Calculated properties

When MoO(OH) adsorbed on the Mo (321) facet is calculated with r2SCAN+rVV10//rev-vdW-DF2 (remark: the same calculation in rev-vdW-DF2 missed its lab check), the formation energy with Mo(s), H$_{2}$O(g) and H$_{2}$(g) as reference states is -3.00 eV.
We ran DD-PBE0 on Cl_i in a-In-Ga-Zn-O (In:Ga:Zn = 2:3:1) (mean across sites, E$_{F}$ at CBM, reservoir ½Cl$_{2}$) (remark: a learned potential made the glass; not checked against measurements) and found that its energy of formation for charge state -1 is -1.05 eV.
We ran rev-vdW-DF2 on Rh(211) with adsorbed cyclo-CCCH$_{2}$CHCHCHCH$_{2}$CH (remark: this method missed its lab check) and found that its formation energy relative to CH$_{4}$(g) and H$_{2}$(g) is 6.75 eV.
When near-interface oxygen vacancy in a-HfO$_{2}$/a-Al$_{2}$O$_{3}$ (distance to interface 2 = 1.0 Å, in a-Al$_{2}$O$_{3}$, neighbors 2 × Al, 1 × Hf, E$_{F}$ − E$_{VBM}$(a-HfO$_{2}$) = 0, μ from the O$_{2}$ molecule) is calculated with HISS (remark: one site in one model; not checked against measurements), the formation energy for a defect charge of +1 is 2.71 eV and the formation energy for a defect charge of 0 is 6.77 eV.
When Al(CH3) adsorbed on W(110) is calculated with optB88-vdW//rev-vdW-DF2 (remark: the same calculation in rev-vdW-DF2 missed its lab check), the formation energy with Al(s), CH$_{4}$(g) and H$_{2}$(g) as reference states is -0.87 eV.
We ran optB88-vdW//rev-vdW-DF2 on adsorbed CH$_{3}$CC on the Ru/Si-terminated (110) surface of CsCl-type RuSi (remark: the same calculation in rev-vdW-DF2 missed its lab check) and found that its formation energy relative to CH$_{4}$(g) and H$_{2}$(g) is 3.59 eV.
We ran RPBE//rev-vdW-DF2 on CH$_{3}$CHI adsorbed on the Ru (0001) facet (remark: the same calculation in rev-vdW-DF2 missed its lab check) and found that its formation energy taking CH$_{4}$(g), HI(g) and H$_{2}$(g) as reference states is 3.33 eV.
We ran hybrid DFT (HSE06) on one F atom replacing one O atom in a-InGaZnO$_{4}$ cooled at a rate of 3 K ps⁻¹ (O site with d(O–Ga) = 1.90 Å, d(O–Zn) = 1.92, 2.01 Å and d(O–In) = 2.30 Å in the defect-free cell, ε$_{F}$ at CBM, μ = ½E(F$_{2}$) and ½E(O$_{2}$)) (remark: a learned potential made the glass; not checked against measurements; one site in one model) and found that its energy of formation for charge state +1 is -0.51 eV.
When a-In-Zn-O (In:Zn = 1:2) containing an Cl_i defect (vs. ½Cl$_{2}$, Fermi level set to the CB edge, relaxed site structure for q = -1: twofold-coordinated chloride, r(Cl–Zn) = 2.26 Å and 2.58 Å) is calculated with hybrid DFT (HSE06) (remark: a learned potential made the glass; not checked against measurements; one site in one model; includes a lasting rearrangement of the glass), the energy of formation for charge state -1 is -0.67 eV.
We ran RPBE//rev-vdW-DF2 on Ta(N(CH3)2)3(NH2) adsorbed on N-terminated ε-TaN(10-11) (remark: the same calculation in rev-vdW-DF2 missed its lab check) and found that its formation energy relative to Ta(s), CH$_{4}$(g), NH$_{3}$(g) and H$_{2}$(g) is 4.46 eV.
When CHCH$_{2}$CCCHCHC adsorbed on the Ir (211) facet is calculated with optB88-vdW//rev-vdW-DF2 (remark: the same calculation in rev-vdW-DF2 missed its lab check), the formation energy relative to CH$_{4}$(g) and H$_{2}$(g) is 6.49 eV.
We ran DFT (r2SCAN) on a-In-Zn-O (In:Zn = 1:3) containing an F_i defect (fluoride site in the -1 state, F bound to 3 Zn (2.03, 2.09, 2.26 Å), E$_{F}$ at the CB edge, vs. ½F$_{2}$) (remark: a learned potential made the glass; not checked against measurements; one site in one model) and found that its energy of formation for charge state -1 is -3.08 eV.
We ran r2SCAN+rVV10//rev-vdW-DF2 on Me-amd adsorbed on Al-terminated θ-CuAl2(001) precovered with 10.9 Al per nm² (1.46 nm² cell, Me-amd: N,N'-dimethylacetamidinate) (remark: the same calculation in rev-vdW-DF2 missed its lab check on clean surfaces) and found that its formation energy taking CH$_{4}$(g), NH$_{3}$(g) and H$_{2}$(g) as reference states is 2.72 eV and its change in adsorption energy relative to the clean surface (positive = weaker binding) is -0.17 eV.
We ran DFT (r2SCAN) on O-site F in amorphous Ga-Zn mixed oxide ([Ga]:[Zn] = 1:5) (O site, host d(O–Zn) = 1.90, 1.95, 1.99, 2.06 Å, E$_{F}$ = E$_{CBM}$, μ = ½E(F$_{2}$) and ½E(O$_{2}$)) (remark: a learned potential made the glass; not checked against measurements; one site in one model) and found that its energy of formation for charge state +1 is -0.60 eV.
We ran RPBE//rev-vdW-DF2 on Mo/N-terminated β-Mo$_{2}$N(001) with adsorbed C2 (remark: the same calculation in rev-vdW-DF2 missed its lab check) and found that its formation energy relative to CH$_{4}$(g) and H$_{2}$(g) is 3.37 eV.
We ran DFT (r2SCAN) on substitutional Cl at the O site in a-InGaZnO with In:Ga:Zn = 1:2:1 (Fermi level at E$_{c}$, reference states 1/2 Cl$_{2}$ and 1/2 O$_{2}$, first shell of the O site before defect formation: Zn 1.99 Å, In 2.16 Å, Ga 2.18 Å, In 2.23 Å) (remark: a learned potential made the glass; not checked against measurements; one site in one model; in a larger cell the conduction band may take its electrons; includes a lasting rearrangement of the glass) and found that its energy of formation for charge state -1 is 2.41 eV.
We ran r2SCAN+rVV10//rev-vdW-DF2 on CH$_{3}$NCH on Al-terminated Al$_{3}$Ta(110) (remark: the same calculation in rev-vdW-DF2 missed its lab check) and found that its formation energy taking CH$_{4}$(g), NH$_{3}$(g) and H$_{2}$(g) as reference states is 2.42 eV.
We ran r2SCAN+rVV10//rev-vdW-DF2 on cyclo[CCHCHCHCHCH] adsorbed on Si-terminated hexagonal MoSi2(10-11) (remark: the same calculation in rev-vdW-DF2 missed its lab check) and found that its formation energy relative to CH$_{4}$(g) and H$_{2}$(g) is 6.88 eV.
We ran hybrid DFT (HSE06) on O_i in a-In-Ga-Zn-O (In:Ga:Zn = 1:3:2) (where the defect of charge 0 is a peroxide species, first O coordinated to Ga at 1.92 Å and Zn at 2.12 Å, second to Ga at 1.89 Å and Zn at 2.00 Å, E$_{F}$ at the bottom of the conduction band, with respect to 1/2 O$_{2}$) (remark: a learned potential made the glass; not checked against measurements, and a related check on crystals missed; a single hole may be bound too weakly; one site in one model) and found that its energy of formation for charge state -1 is 0.23 eV.
When CH$_{3}$N(C)CHCN(CH$_{2}$)CH$_{3}$ adsorbed on the Co (0001) facet is calculated with r2SCAN+rVV10//rev-vdW-DF2 (remark: the same calculation in rev-vdW-DF2 missed its lab check; its magnetic state may differ from rev-vdW-DF2's), the formation energy taking CH$_{4}$(g), NH$_{3}$(g) and H$_{2}$(g) as reference states is 7.86 eV.
We ran hybrid DFT (HSE06) on substitutional N at the O site in a-InGaZnO with In:Ga:Zn = 4:2:3 (E$_{F}$ at CBM, vs. ½N$_{2}$ and ½O$_{2}$, original O-site coordination: 1 Zn (1.94 Å) + 3 In (2.12, 2.24, 2.28 Å)) (remark: a learned potential made the glass; not checked against measurements, and a related check on crystals missed; a single hole may be bound too weakly; one site in one model) and found that its energy of formation for charge state 0 is 4.82 eV.
When Si(CH3)(N(C(CH3)(NCH(CH3)2))(CH(CH3)2)) adsorbed on Cu(111) is calculated with optB88-vdW//rev-vdW-DF2 (remark: the same calculation in rev-vdW-DF2 missed its lab check), the formation energy ΔE$_{f}$ with respect to gaseous CH$_{4}$, SiH$_{4}$, NH$_{3}$ and H$_{2}$ is 5.60 eV.
When adsorbed C$_{2}$H$_{5}$ on the Si termination of C49-TiSi$_{2}$(021) (indexed with a < c < b) is calculated with rev-vdW-DF2 (remark: this method missed its lab check), the formation energy relative to CH$_{4}$(g) and H$_{2}$(g) is 0.39 eV.
When substitutional N at the O site in a-InGaZnO with In:Ga:Zn = 1:1:4 (on a threefold O site with Ga (1.85, 1.85 Å) and Zn (1.92 Å) neighbors in the defect-free host, Fermi energy at the conduction band edge, with respect to ½N$_{2}$ and ½O$_{2}$) is calculated with HSE06 (relaxed in HSE06) (remark: a learned potential made the glass; not checked against measurements, and a related check on crystals missed; one site in one model), the energy of formation for charge state +1 is 5.52 eV, the energy of formation for charge state 0 is 4.48 eV and the energy of formation for charge state -1 is 3.62 eV.